DFT-r2SCAN predicts that Sc7GaN7 (P4/mmm) (remark: the magnetic order is undecided) has a magnetic moment per atom of 0.0 μB/atom.
DFT-r2SCAN predicts that ordered Ti3In0.5Ga0.5 (Cmmm) has a magnetic moment per atom of 0.0 μB/atom.
r2SCAN+rVV10 gives KCuSnSe3 (C2/c) a magnetic moment per atom of 0.0 μB/atom.
r2SCAN+rVV10 gives Cs3Hf12N16 (R-3m) a magnetic moment per atom of 0.0 μB/atom.
DFT-r2SCAN predicts that Cd3MoN4 (I-42m) has a magnetic moment per atom of 0.0 μB/atom.
DFT-r2SCAN gives Sr2BiNiO6 (P2_1/c) a magnetic moment per atom of 0.1 μB/atom.
r2SCAN+rVV10 gives MgSi4C4O (R3m) a magnetic moment per atom of 0.0 μB/atom.
r2SCAN+rVV10 gives BiPdTe (P6_3/mmc) a magnetic moment per atom of 0.0 μB/atom.
DFT-r2SCAN gives NaY12Zr2MoO24 (R-3) (remark: the magnetic order is undecided) a magnetic moment per atom of 0.1 μB/atom.
DFT-r2SCAN predicts that Co19Ir5 (P-6m2) has a magnetic moment per atom of 1.6 μB/atom.
DFT-r2SCAN predicts that Zn2ScAlO5 (P6_3/mmc) has a magnetic moment per atom of 0.0 μB/atom.
r2SCAN+rVV10 gives MgAlB4 (P6/mmm) a magnetic moment per atom of 0.0 μB/atom.
DFT-r2SCAN predicts that thallium tungstate (C2) has a magnetic moment per atom of 0.0 μB/atom.
DFT-PBEsol gives TiRe (Pm-3m) a magnetic moment per atom of 0.0 μB/atom.
DFT-r2SCAN predicts that HfTaW2C4 (P-3m1) has a magnetic moment per atom of 0.0 μB/atom.
r2SCAN+rVV10 gives Li2ZnSe2 (P42/nmc) a magnetic moment per atom of 0.0 μB/atom.
HSEsol gives CsNaTe (P4/nmm) a magnetic moment per atom of 0.0 μB/atom.
HSEsol gives Al4Si2C5 (P2_1/c) a magnetic moment per atom of 0.0 μB/atom.
r2SCAN+rVV10 gives HgSe3 (C2) a magnetic moment per atom of 0.0 μB/atom.
DFT-PBEsol predicts that Ca3Ir8Ge4As4 (P4/mmm) has a magnetic moment per atom of 0.0 μB/atom.
DFT-r2SCAN predicts that TbNiZn (Pnma) (remark: 4f moments left out) has a magnetic moment per atom of 0.0 μB/atom.
DFT-r2SCAN predicts that Ti4Pd20AgAu11In4 (P2/m) has a magnetic moment per atom of 0.0 μB/atom.
DFT-r2SCAN predicts that delafossite AgAlO2 (R-3m) has a magnetic moment per atom of 0.0 μB/atom.
r2SCAN+U predicts that Ni5Pt3O12 (R3c) has a magnetic moment per atom of 0.4 μB/atom.
r2SCAN+D4 predicts that Bi5Cu6Au(P2Se6)6 (C2) has a magnetic moment per atom of 0.0 μB/atom.
DFT-r2SCAN gives PtInSn (P4/mbm) a magnetic moment per atom of 0.0 μB/atom.
r2SCAN+rVV10 gives LaV2ReO10 (I4/m) a magnetic moment per atom of 0.0 μB/atom.
r2SCANh gives Cd3As2O6 (C2/m) a magnetic moment per atom of 0.0 μB/atom.
r2SCAN+rVV10 gives InIr3Te2S3 (P2_12_12_1) a magnetic moment per atom of 0.0 μB/atom.
DFT-r2SCAN gives TaCoPtZn (F-43m) a magnetic moment per atom of 0.0 μB/atom.
DFT-HSE06 predicts that manganese orthoborate (Pnnm) has a magnetic moment per atom of 0.0 μB/atom.
DFT-r2SCAN predicts that Zn4Be3Ge3O12S (P-43n) has a magnetic moment per atom of 0.0 μB/atom.